1. C solute at the CSL-matched Cu(111)‖Ti(0001) interface, one solute atom per 0.66 nm², matched at 4:3 surface cells, rotated by 30°, Ti strained by -0.6% and -0.6%: DFT-PBEsol (remark: the same calculation in r2SCAN missed its lab check; an idealized interface, with no sites tried inside the Ti; a lower, rearranged form isn't counted; the conductor would break within itself first) effect of solute on work of separation, per solute atom, Rice-Wang (positive = cohesion-enhancing, negative = embrittling), Ti-side fracture surface carrying the solute -0.95 eV
2. a 3-layer stack of InSe in AbbA BccB CaaC stacking, sites lettered from the bottom, anions in capitals: DFT (LDA) (remark: not checked against measurements; the LDA lacks long-range dispersion) interlayer binding energy per interface 10.25 meV/Å^2
3. homogeneous gas reaction in which BBr3 and AlCl3 swap ligands to yield BBr2Cl and AlBrCl2: transition-state theory with Eckart tunneling on PBE0-D3(BJ)//ωB97X-D3(BJ) (remark: not checked against measurements; overstated, as the saddle lies below the reactants) log10(k_∞/cm³ molecule⁻¹ s⁻¹) at 100 °C -10.9, log10(k_∞/cm³ molecule⁻¹ s⁻¹) at 200 °C -11.7, log10(k_∞/cm³ molecule⁻¹ s⁻¹) at 300 °C -12.3, log10(k_∞/cm³ molecule⁻¹ s⁻¹) at 400 °C -12.6
4. clean (110) surface of RuAl, Cl atom (bonded to Mo) of intact adsorbed MoOCl4, coverage 1.00 per nm²: RPBE ΔSCF on r2SCAN+rVV10 geometries (remark: not checked against measurements; at best metastable, as a reacted form is lower; a charge-transfer final state, so the main line may lie higher) ΔE_B(Cl 2p3/2) relative to Mo-bonded Cl in MoOCl4 gas with the surface's pre-adsorption work function added -3.29 eV
5. InGaZnO4 in a low-density amorphous state at 4.75 g/cm³, O atom (bonded to 1 In and 2 Ga; 2.80 Å from the defect) at an O vacancy holding one H (charge +1; as H on metal; the missing O was bonded to 2 In and 1 Ga; nearest metals Ga at 1.8 Å, In at 2.3 Å, In at 2.7 Å, Zn at 3.2 Å and In at 3.5 Å): HSE06 on r2SCAN geometries (remark: such values missed their lab check; a learned potential made the glass) ¹⁷O quadrupolar coupling constant C_Q 5.74 MHz
6. PdAl (space group P213), 0.2 at.% excess Pd: r2SCAN + dilute-defect thermodynamics (remark: this method missed its lab check on diffusion in compounds) apparent activation energy for interstitial-mediated diffusion at 300 °C, Pd interstitial, formation plus migration 3.32 eV
7. gas-phase reaction between SiH(CH3)3 and OH yielding SiH(CH2)(CH3)2 and H2O by abstraction: transition-state theory with Eckart tunneling on r2SCAN-D4//ωB97X-D3(BJ) log10(k_∞/cm³ molecule⁻¹ s⁻¹) at 100 °C -9.5, log10(k_∞/cm³ molecule⁻¹ s⁻¹) at 200 °C -10.0, log10(k_∞/cm³ molecule⁻¹ s⁻¹) at 300 °C -10.3, log10(k_∞/cm³ molecule⁻¹ s⁻¹) at 400 °C -10.6
8. m-HfO2, interstitial C atom, charge +2: DFT (r2SCAN) (remark: such values missed their lab check, which had only other elements; the frozen core may make Hf's shifts 10 to 20% too large) initial-state Hf 4f core-level binding energy shift relative to the pristine crystal for an atom 2.3 Å from the defect center 0.10 eV, initial-state Hf 4f core-level binding energy shift relative to the pristine crystal for an atom 2.6 Å from the defect center 0.81 eV, ΔE_B(Hf 4f) relative to the perfect crystal (initial state, mean of 2 atoms 2.9 Å from the defect centre) 0.59 eV, initial-state Hf 4f core-level binding energy shift relative to the pristine crystal for an atom 3.2 Å from the defect center 0.63 eV, initial-state Hf 4f core-level binding energy shift relative to the pristine crystal for an atom 3.3 Å from the defect center 0.69 eV
9. reactant complex (RC) for Hf(CH3CH2NCH3)4 + SiH3OH → Hf(CH3CH2NCH3)3(OSiH3) + CH3CH2NHCH3 in the gas phase, singlet; second reactant: a molecular model of a lone silanol, in its smallest model; surface modeled: silica: ωB97X-D3(BJ) Hf–N distance (bond broken in the reaction) 2.06 Å, Hf-N Mayer bond order (bond broken by the reaction) 1.03, H–O distance (bond broken in the reaction) 0.96 Å, H-O Mayer bond order (bond broken by the reaction) 0.92, distance between the Hf and O atoms that become bonded in the reaction 2.23 Å, Mayer bond order of the new Hf–O bond made by the reaction 0.38
10. bare TiN(100) slab, reaction RuCp2 → C10H9Ru* + H* (by C-H scission, on the surface's metal atoms; RuCp2 = bis(cyclopentadienyl)ruthenium) at a full inhibitor layer of 3-hexyne (bound by hexyne → C6H9* + ½ H2; 2.8 per nm²), 1.78 nm² cell: rev-vdW-DF2//r2SCAN+rVV10 (remark: not checked against measurements; a higher saddle may lie on the way; an unconfirmed saddle) apparent barrier (transition state vs. separated reactants) 2.44 eV, shift of the transition-state energy by the inhibitor, inhibited less uninhibited surface, each at its best site 1.60 eV
11. GaF3 (01-12) with one GaF3 unit added, reaction GaCl2* + F* + HCl(g) → GaCl3* + HF(g) at the added Ga atom (originally bonded to 6 F), 2.01 nm² cell: RPBE//r2SCAN+rVV10 (remark: not checked against measurements) reaction energy ΔE for taking up the ligand 0.00 eV
12. interstitial O in amorphous In-Ga-Zn-O with an In:Ga:Zn atomic ratio of 1:1:2, at a site where it rests at charge 0 as a peroxide ion, with O bonded to Ga at 1.96 Å, Zn at 2.06 Å, and O bonded to Ga at 1.88 Å, Zn at 1.93 Å: HISS (remark: a learned potential made the glass; not checked against measurements, and a related check on crystals missed; one site in one model) (0/2-) transition level below the conduction band 1.82 eV, (0/2-) transition level above the valence band 1.52 eV
13. amorphous Ga2O3, O atom (bonded to 3 Ga; 2.66 Å from the defect) at an O vacancy (charge +2; the missing O was bonded to 3 Ga; nearest metals Ga at 1.8 Å, Ga at 2.2 Å, Ga at 2.4 Å, Ga at 2.4 Å and Ga at 3.2 Å): LAK on r2SCAN geometries (remark: such values missed their lab check; a learned potential made the glass; includes a lasting rearrangement of the glass) ¹⁷O quadrupolar coupling constant C_Q 5.48 MHz
14. P21/c monoclinic phase of HfO2 with Al dopants on 3.12% of cation sites and V co-dopants on 3.12%, stress-free, one quasi-random Hf30AlVO64 cell: r2SCAN+rVV10 tr(ε^S)/3 (static, relative) 18.7, smallest principal static relative permittivity, strain-clamped 15.1, intermediate principal clamped static permittivity ε^S 19.6, largest principal low-frequency dielectric constant, clamped (fixed strain) 21.3
15. CHC* → CH* + C* on O/Ru(0001) (O precoverage = 3.9 nm⁻²), 1.02 nm² cell: RPBE//rev-vdW-DF2 (remark: not checked against measurements) ΔE_rxn (species adsorbed separately) 0.31 eV
16. reaction Ir(MeCp)(chd)* + O* → Ir(cyclo[C(CH2)CHCHCHCH])(chd)* + OH* on Ir(111) precovered with 7.4 O per nm², 1.61 nm² cell, chd: 1,3-cyclohexadiene: rev-vdW-DF2 (remark: this method missed its lab check on clean surfaces' barriers; an adsorbed state may be short-lived) activation energy relative to the separately adsorbed reactants 1.13 eV
17. gaseous IrO2, name: iridium dioxide: ωB97M-V//ωB97X-D3(BJ) Ir-centred 6s character of the orbital holding the additional electron in the structurally relaxed anion 58 %, Ir-centred 5d character of the orbital holding the additional electron in the structurally relaxed anion 32 %, O-centred 2p character of the orbital holding the additional electron in the structurally relaxed anion 10 %, RMS radius of the excess-electron orbital in the relaxed anion 1.6 Å
18. neutral loss of SiH3O on electron ionization of gaseous TiCl3(OSiH3) (products: TiCl3⁺ + SiH3O + 2 e⁻): r2SCAN-D4//ωB97X-D3(BJ) (remark: not checked against measurements) 0 K thermochemical threshold energy 13.50 eV
19. amorphous In2O3 (a-In2O3), 13 non-hydroxyl O atoms (those within 4 Å of the defect) at interstitial H (charge +1; as a hydroxyl; nearest metals In at 2.5 Å, In at 2.6 Å, In at 2.7 Å, In at 2.7 Å and In at 2.7 Å): DFT (r2SCAN) (remark: not checked against measurements; a learned potential made the glass; without the cell's charged background, about 0.2 eV higher per unit of positive charge) average initial-state O 1s core-level binding energy shift relative to the same atoms in the defect-free structure 0.06 eV
20. hydrogenated amorphous SiCN with 39 atomic percent hydrogen (simulated as Si36N22C28H54), one CH4 molecule, at one cell's bottleneck, centred 2.11 Å from the nearest atom of the undisturbed glass, closest contact H to H 1.95 Å, at the transition state: r2SCAN+rVV10 (remark: the glass is a bond-switching model) 13th highest harmonic frequency of the guest (host atoms fixed) 170 1/cm, 14th highest harmonic frequency of the guest (host atoms fixed) 110 1/cm
21. α-cristobalite SiO2(101) with 4.9 single silanols per nm², O atom (in a molecule with no bond to the surface; bonded to H and P; donating an H bond to O; one of 2 alike) of intact adsorbed BuPO3H2, coverage 0.61 per nm²: r2SCAN ΔSCF on r2SCAN+rVV10 geometries (remark: its lab check passed, but had no case like this) E_B(O 1s) (adsorbate-free surface E_vac = 0, calibrated to one experimental line) 538.67 eV, O 1s BE shift from the substrate signal 0.70 eV, initial-state term of ΔE_B(O 1s) relative to the substrate line 0.37 eV, final-state contribution to the O 1s core-level shift relative to the substrate peak 0.33 eV
22. As_Ni in NiAl(110) (Al/Ni-terminated, site depth 2.1 Å): r2SCAN+rVV10 on rescaled rev-vdW-DF2 geometries (remark: the same calculation in rev-vdW-DF2 missed its lab check on pure metals; metastable, as a structure with a displaced host atom lies lower) As_Ni defect formation energy with chemical potentials from gas-phase AsH3 minus 3/2 H2 for As and the ferromagnetic elemental solid for Ni 1.54 eV, ΔE_seg (this site minus the equivalent site at 4.2 Å depth) -0.71 eV
23. NH2O⁻-induced splitting of Si(OSiH3)(OH)2-OSiH3 (SiO2 model cluster) at its Si–O bond under aqueous conditions, 3 further explicit waters, etchant at 1 mol/L, associative path: ωB97M-V/C-PCM//B3LYP-D4 (remark: this method missed its lab check) Δ‡G at 25 °C (greatest increase from the reactants or any preceding local minimum) 59.4 kJ/mol, log10 k (Eyring, per bond, k in s⁻¹, 25 °C, 1 M etchant) 2.4
24. gaseous In(SiH3)2, name: bis(silyl)indium: B2GP-PLYP-D3(BJ)//ωB97X-D3(BJ) (remark: not checked against measurements) vertical ionization potential 6.84 eV, ionization energy (adiabatic) 5.95 eV, EA_vert 1.24 eV, adiabatic electron affinity 1.94 eV, VDE of the anion 2.47 eV
25. amorphous In-Ga-Zn oxide (In:Ga:Zn = 1:3:6), O atom (bonded to 1 Ga and 3 Zn; 2.85 Å from the defect) at an O vacancy (charge 0; the missing O was bonded to 1 In, 2 Ga and 1 Zn; nearest metals Ga at 1.7 Å, Ga at 1.7 Å, Zn at 1.8 Å, In at 2.7 Å and Ga at 3.2 Å): LAK on r2SCAN geometries (remark: such values missed their lab check; a learned potential made the glass) ¹⁷O quadrupolar coupling constant C_Q -2.67 MHz
26. MoOF3(ads) → MoOF2(ads) + F(ads) on the Mo(321) surface: r2SCAN+rVV10//rev-vdW-DF2 (remark: this method puts whole depositions too far uphill) ΔE_rxn (species adsorbed separately) -0.75 eV
27. wurtzite AlN with Mg and Hf substituting for 25% and 25% of all cations, respectively, and confined to every second (0001) plane, stress-free, Al24Mg12Hf12N48 cell, single domain: DFT (r2SCAN) (remark: the same calculation in r2SCAN+rVV10 missed its lab check) piezo coefficient d33 17.3 pm/V, piezo coefficient d31 -6.5 pm/V, piezo coefficient d15 -4.2 pm/V, effective piezoelectric coefficient d33,f of a clamped film along c 9.77 pm/V
28. SiH2(OH)–Si(SiH3)3 in aqueous solution, before any attack on the bond shown by the dash: ωB97M-V/SMD//B3LYP-D4 Si-Si Wiberg bond order (bond to the leaving group) 0.96, net atomic charge of the silicon centre from intrinsic atomic orbitals 0.90 e, IAO charge on the leaving Si -0.23 e, HOMO energy level (E_HOMO) -9.664 eV, LUMO energy (may be a diffuse state) 0.653 eV
29. diamond cubic Si, interstitial W atom, net spin 1 μB at charge +1 and 0 μB at charge 0: HISS (remark: such values missed their lab check) Franck–Condon relaxation energy in charge state +1 after a vertical transition from charge state 0 0.10 eV, Huang-Rhys parameter for charge state +1, from the relaxed geometry of charge state 0 4.1, effective vibrational energy ħΩ of the charge +1 state along the +1/0 configuration coordinate 25 meV, Franck–Condon relaxation energy in charge state 0 after a vertical transition from charge state +1 0.10 eV, Huang-Rhys parameter for charge state 0, from the relaxed geometry of charge state +1 3.7, effective vibrational energy ħΩ of the charge 0 state along the +1/0 configuration coordinate 27 meV
30. the reaction SiCl2F* → SiClF* + Cl* on Ni/Si-terminated NiSi(010) (axes b < a < c): harmonic transition-state theory on rev-vdW-DF2 (remark: this method missed its lab check on barriers) base-10 logarithm of the forward reaction rate constant in s⁻¹ at 200 °C 11.5, base-10 logarithm of the forward reaction rate constant in s⁻¹ at 300 °C 11.6, base-10 logarithm of the forward reaction rate constant in s⁻¹ at 400 °C 11.7, log10 k_b (s⁻¹ per site, unit coverages) at 300 °C 6.0
31. clean Ge(001)-(2×1) apart from the reaction site, reaction H* + Cl* → HCl(g) (recombinative desorption) at the two atoms of one dimer (Ge-H and Sn-Cl), 2.56 nm² cell: rev-vdW-DF2//r2SCAN+rVV10 (remark: not checked against measurements; the reference surface relaxed to a lower form) reaction energy to the separated products 1.40 eV, pre-desorption reaction energy (to adsorbed products) 1.25 eV, E_des (product) 0.15 eV
32. polar Pca2₁ HfO2 with cation-site V and anion-site N fractions of 6.25% and 3.12% respectively, stress-free, one quasi-random Hf30V2O62N2 cell, lowest unconstrained path found for polarization reversal in 32 formula units: HSE06 on r2SCAN+rVV10 geometries (remark: not checked against measurements; the saddle is unconfirmed) polarization switching barrier 27.6 meV per formula unit